Computed values

1. CH3CHCH3* -> CH3CHCH2* + H* on γ-TiAl(110) with Al termination: rev-vdW-DF2 (remark: this method missed its lab check) transition-state energy relative to the adsorbed reactant 0.96 eV
2. bare Cu(111), ordered monolayer of the alkyne C20H38 (R-C≡CH → RCC* + ½ H2, R = octadecyl), 5.21 molecules per nm², 2 per cell: r2SCAN+rVV10 on rev-vdW-DF2 geometries (remark: this kind of calculation missed its lab check; such changes were mostly too negative) work function change upon coating -2.01 eV
3. 2H-MoS2 in P6_3/mmc, S-site C neighboring S-site Cl (CS–ClS), 2H phase, experimental lattice constants, charge state -1, C_3v symmetry: RPBE ⟨d(C–Mo)⟩ over 3 Mo neighbors of the defect C 2.003 angstrom
4. surface reaction CH2CHCHCH2_ads → CH2CHCCH2_ads + H_ads on single-crystal Mo(110): harmonic transition-state theory on RPBE//rev-vdW-DF2 decadic logarithm of the forward rate coefficient in s⁻¹ at 200 °C 10.3, decadic logarithm of the forward rate coefficient in s⁻¹ at 300 °C 10.8, decadic logarithm of the forward rate coefficient in s⁻¹ at 400 °C 11.2, log10 kb (s⁻¹ per site, unit coverages) at 300 °C 5.2, log10 of the reactive sticking probability at 300 °C 0.0
5. indium zinc oxide (amorphous, 1 In per 3 Zn), Zn atom (bonded to 4 O; 3.90 Å from the defect) at interstitial H (charge +1; as a hydroxyl; nearest metals Zn at 2.3 Å, In at 2.7 Å, Zn at 2.7 Å, Zn at 2.8 Å and In at 2.8 Å): HSE06 on r2SCAN geometries (remark: such values missed their lab check; a learned potential made the glass) ⁶⁷Zn quadrupole coupling C_Q (eQV_zz/h) -16.9 MHz
6. the reaction CCCC* → CCC* + C* on Al/Rh-terminated RhAl(110): rev-vdW-DF2 (remark: not checked against measurements) reaction energy with each species adsorbed separately 1.37 eV
7. Ru at the Σ5 (210)[001] symmetric tilt grain boundary in fcc Ir, substituting for Ir, 6.05 solute atoms per nm²: LAK + Landauer transport (remark: the same calculation in r2SCAN missed its lab check on pure metals' clean boundaries; the solute hardly binds there; the solute's site lies off the boundary plane; may not be converged) impurity-induced excess boundary resistance (resistance × area) 0.126 fΩ m², area-specific resistance 0.611 fΩ m², mean electron reflectance 55.2 %, Landauer conductance per unit area 0.9043 ×10¹⁵ S/m²
8. bare Ru(0001), ordered monolayer of the thiol C8H18S (R-SH → RS* + ½ H2, R = octyl), 3.97 molecules per nm², 1 per cell: r2SCAN+rVV10 on rev-vdW-DF2 geometries (remark: this kind of calculation missed its lab check; such changes were mostly too negative) work function change upon coating -2.16 eV
9. bare Cu2O(111), ordered monolayer of the phosphonic acid C10H6F17O3P (R-PO(OH)2 → RPO3H* + H*, R = 1H,1H,2H,2H-perfluorodecyl, H* on a surface anion): BEEF-vdW on rev-vdW-DF2 geometries (remark: this kind of calculation missed its lab check; a non-stoichiometric surface may be more stable; at one density or more, includes a rearrangement of the surface; at one density or more, a proton has passed between the heads, so the equation gives their average form; at one density or more, protons moved, so the layer isn't quite the equation's product) coverage Γ of lowest E per molecule (tested at 1.61, 2.15 and 3.23) 3.23 molecules/nm²
10. polar o-HfO2 with 12.5% of the cations replaced by Nd and 3.12% of the O sites left vacant as compensation, σ = 0, Hf28Nd4O62 SQS (one configuration), lowest path found for P reversal of 32 f.u., no constraint on the path: DFT (LDA) (remark: not checked against measurements; the polar phase is strongly distorted) activation barrier for ferroelectric switching 68.2 meV per formula unit
11. gas-phase dissociative ionization e⁻ + AlMe2(OH) → AlMe2⁺ + OH + 2 e⁻: CCSD(T)//ωB97X-D3(BJ) (remark: not checked against measurements) thermochemical reaction threshold ΔE(0 K) 11.83 eV
12. β-Si3N4(0001) with 6.0 OH and 6.0 NH per nm², reaction O-H* + Ru(acac)2(CO)2 → O-Ru(acac)(CO)2* + Hacac (Ru(acac)2(CO)2 = bis(acetylacetonato)dicarbonylruthenium), 1.50 nm² cell, gas at 10 Pa: transition-state theory on ωB97M-V//r2SCAN+rVV10 (remark: not checked against measurements; the slab has a lower form) Arrhenius activation energy for desorption of the gaseous product at 250 °C 1.05 eV, log10 of the desorption rate constant of the gaseous product in s⁻¹ at 250 °C 9.3
13. amorphous In-Zn oxide (In:Zn = 1:1), O atom (bonded to 1 In and 3 Zn at 1.88 to 2.34 Å), defect-free, quenched sample 2: DFT-r2SCAN (remark: such values missed their lab check; a learned potential made the glass) C_Q(¹⁷O) -1.67 MHz, asymmetry parameter η of the electric field gradient tensor 0.56
14. Cl/Ge(111) (1 ML, one Cl on each top Ge), surface Cl atom (bonded to Ge; level with the surface's top heavy atom; one of 9 alike): r2SCAN ΔSCF on r2SCAN+rVV10 geometries Cl 2p3/2 ionization potential (IP, relative to vacuum, aligned to one experimental line) 204.28 eV
15. ZrO2 + 6.25 at.% Si (cation basis), orthorhombic Pbca, antipolar, epitaxial constraint: polar phase (111), biaxial strain -3%, orientation of lowest energy for this phase, 1 SQS, Zr30Si2O64: DFT-r2SCAN (remark: not checked against measurements) smallest pseudocubic lattice constant 4.995 angstrom, intermediate edge length of the pseudocubic cell 5.054 angstrom, long-axis lattice parameter of the pseudocubic cell 5.203 angstrom
16. adsorbed OH on Si-terminated PtSi(011), with lattice axes ordered b < a < c, lateral cell area: 1.58 nm²: r2SCAN+rVV10//rev-vdW-DF2 (remark: not checked against measurements) adsorbate formation energy averaged over the layer, 0.6 nm⁻², with chemical potentials set by H2O(g) and H2(g) -1.70 eV, adsorbate formation energy averaged over the layer, 5.1 nm⁻², with chemical potentials set by H2O(g) and H2(g) -1.77 eV
17. fluorite CeO2, C interstitial (C_i): DD-RSH-CAM (remark: a lower state may be missing; this method missed its lab check on levels) ZPL position for hole capture by a center of charge +3 3.12 eV, relaxation energy for hole capture in charge state +3 1.26 eV, ⟨ħω⟩ (h⁺ capture, initial q = +3) 69 meV, lower limit of the Huang-Rhys parameter for hole capture at q = +3 18.1, classical barrier for nonradiative hole capture in charge state +3 0.68 eV, free-to-bound emission peak (radiative hole capture, initial q = +3) 1.86 eV
18. H-terminated Si(100)-(2×1) (one H per dimer atom), surface Si atom (bonded to 3 Si, and to Si of the adsorbate; 0.1 Å above the adsorbate-free surface's top heavy atom) beside the adsorbed product of the step Si-H* + SiMe3(NMe2) → Si-SiMe3* + HNMe2, adsorbed at a surface density of 0.85 × 10¹⁴ per cm²: r2SCAN ΔSCF on r2SCAN+rVV10 geometries (remark: its lab check passed, but had no case like this; the product may have lower forms) Si 2p3/2 core-level binding energy (CLBE, from the surface's pre-adsorption vacuum level, aligned to one measured peak) 103.79 eV, Si 2p3/2 binding energy shift relative to the substrate peak -0.06 eV, Si 2p3/2 CLS in the initial-state approximation, relative to the substrate peak -0.18 eV, final-state (screening) contribution to the Si 2p3/2 binding energy shift from the substrate line 0.12 eV
19. rs-Al0.67Sc0.33N with 12.5 cation% Gd, no applied stress, one SQS realization with cell contents Al26Sc16Gd6N48: r2SCAN+rVV10 ECN of N 5.1, mean bond length around N 2.121 angstrom
20. amorphous SiO2 with 4.1 OH per nm², reaction [C5H9O2]* + Ru(tmm)(CO)3 → [C5H9O2]Ru(tmm)(CO)2* + CO (Ru(tmm)(CO)3 = tricarbonyl(trimethylenemethane)ruthenium) at a full inhibitor layer of pivalic acid (bound by tBuCOOH + OH* → C5H9O2* + H2O; 2.8 per nm²), less one molecule per cell,, 1.45 nm² cell, gas at 10 Pa: transition-state theory on HSE06-D3(BJ)//r2SCAN+rVV10 (remark: not checked against measurements; an unconfirmed saddle; one patch of a glass that a learned potential made; the slab has a lower form; with estimated vibrations) log₁₀ of the net reaction rate per surface site (s⁻¹) at 150 °C, side reactions ignored -14.1, log₁₀ of the net reaction rate per surface site (s⁻¹) at 250 °C, side reactions ignored -11.6, log₁₀ of the net reaction rate per surface site (s⁻¹) at 350 °C, side reactions ignored -9.8
21. wurtzite AlN with Er on 8.33% of the cation sites, stress-free, one quasi-random Al44Er4N48 cell, uniform polarization reversal through the layered hexagonal structure: r2SCAN+rVV10 (remark: this method missed its lab check; real films switch at far lower fields) intrinsic coercive field from max. dE/dP along the path, forward switching 28.6 MV/cm, intrinsic switching field from the maximum slope of the energy path, backward 28.5 MV/cm
22. Hf2Si2O5N2 in non-crystalline form, reaction Si-O + H2O → Si-OH + H-O of one molecule with one Si-O bond, at one 1.64 Å bond selected for its low-energy transition state, attacked Si coordinated to 3 O and 1 N, leaving O to 1 Si and 2 Hf at 90° and 138° to that bond: r2SCAN+rVV10 (remark: barely checked against measurements; a learned potential made the glass; other bonds change too; probably about 0.2 eV too low, to judge by coupled cluster on molecules; the search is unsure in glasses with a metal; includes the molecule's move from another atom, where it may react more easily; the attacked bond doesn't fully break) activation energy relative to the molecule's lowest-energy state next to the bond 0.68 eV
23. aqueous reaction CH6O6Si4 (SMILES C[Si]12O[SiH]3O[SiH](O[SiH](O3)O1)O2) + H3PO4 → CH9O10PSi4 (SMILES C[Si]1(OP(=O)(O)O)O[SiH]2O[SiH](O)O[SiH](O2)O1), non-ionized species at 1 mol·L⁻¹ in pure water, solvent not modeled explicitly: r2SCAN-D4/SMD//B3LYP-D4 (remark: checked against only a few measurements) Gibbs free energy of reaction at 25 °C -56.4 kJ mol⁻¹
24. H-covered Si(001)-2×1, with its top three layers of Ge, reaction H* + H* → H2(g) (recombinative desorption) with one atom from each of two neighbouring top atoms that aren't dimerised (GeH-H and GeH-H), lateral cell area of 2.36 nm²: transition-state theory on RPBE//r2SCAN+rVV10 (remark: r2SCAN+rVV10 missed its lab check on barriers; a lower path may exist) log10(k/s⁻¹) at 400 °C 1.2, log10(k/s⁻¹) at 600 °C 4.6, log10(k/s⁻¹) at 800 °C 6.7, log10(k/s⁻¹) at 1000 °C 8.1